Simulation summary

Ta4N5 [I4/m], boron interstitial, most stable site, B next to 3 N / r²SCAN / B vibrational energy ħω (lowest of three modes, frozen host lattice): 74 meV / intermediate ħω of the three localized B modes in a rigid host lattice: 109 meV / ħω_max of the three B modes (fixed host): 113 meV